Computed values

## eta-AuSn4 (Ccce), (0 0 1) facet, 6.7-Å-thick slab
PBE results
surface energy: 0.42 J/m²

## ScNbO4 (scandium niobate) (I41/a), (0 0 1) facet, 8.0-Å-thick slab
PBEsol results
remark: doubtful: it includes the strain energy of another functional's geometry
surface energy: 0.85 J/m²

## intermetallic Fe2CoPd (P4/mmm), (1 1 0) facet, 3.8-Å-thick slab
EAM (force field) results
surface energy: 1.76 J/m²

## SnO2 (tin dioxide) (P3121), (0001) facet, 10.4-Å-thick slab
SevenNet-l3i5 (machine-learned potential) results
surface energy: 0.50 J/m²

## ThSi2-type barium digermanide (I41/amd), (1 1 0) facet, 10.0-Å-thick slab
PET-OMat-S (machine-learned potential) results
surface energy: 0.44 J/m²

## CuGaTe2 (copper gallium telluride) (R-3m), (11-20) facet, 4.0-Å-thick slab
rSCAN results
remark: doubtful: it includes the strain energy of another functional's geometry
surface energy: 0.06 J/m²

## cubic lanthanum oxyfluoride (F-43m), (1 1 0) facet, 10.2-Å-thick slab
LDA results
remark: doubtful: it includes the strain energy of another functional's geometry
surface energy: 0.99 J/m²

## monoclinic tungsten diphosphide, (1 0 0) facet, 3.7-Å-thick slab
PET-OMAD-S (machine-learned potential) results
surface energy: 1.72 J/m²

## rocksalt zirconium carbide (Fm-3m), (0 0 1) facet, 11.8-Å-thick slab
RPBE results
remark: doubtful: it includes the strain energy of another functional's geometry
surface energy: 1.40 J/m²
measured: ZrC (Fm-3m): mean surface energy = 0.9 J/m²

## TiNiSi2 (Pmn21), (100) surface, 5.7 Å film
PET-OMat-S (machine-learned potential) results
surface energy: 1.40 J/m²

## ZnTe (F-43m), (110) surface, 19.7 Å film
r²SCAN results
remark: doubtful: it includes the strain energy of another functional's geometry
surface energy: 0.33 J/m²
measured: surface energy = 0.56 J/m² ((110) face, fracture energy, fracture experiments)

## Cd2HgS2Se (Cm), (010) surface, 4.1 Å film
PBE results
remark: doubtful: it includes the strain energy of another functional's geometry
surface energy: 0.26 J/m²

## indium gallium arsenide InGa2As3 (I-4m2), (1 0 0) facet, 10.4-Å-thick slab
PBE results
surface energy: 0.52 J/m²

## AgAl (R-3m), (10-11) surface, 10.2 Å film
PBE results
surface energy: 0.79 J/m²

## ZrB12 (zirconium dodecaboride) (Fm-3m), (0 0 1) facet, 11.1-Å-thick slab
LDA results
remark: doubtful: it includes the strain energy of another functional's geometry
surface energy: 4.08 J/m²

## FeSb2 (iron diantimonide) (Pnnm), (0 0 1) facet, 7.8-Å-thick slab
MACE-MPA-0 (machine-learned potential) results
surface energy: 0.94 J/m²